| crystal | system | theory | remark | log₁₀ K_bind (25 °C) |
|---|---|---|---|---|
| [Ir(H₂O)₆]³⁺(aq) + C₃H₄N₂(aq) ⇌ [Ir(C₃H₄N₂)(H₂O)₅]³⁺(aq) + H₂O | ligand, in any protonation state: pyrazole | PBE0-D3(BJ)/SMD//B3LYP-D4 with 12 explicit outer waters | the same calculation in ωB97M-V/SMD missed its lab check; the method's mean absolute error on like measurements is 3.3 log units | 10.7 |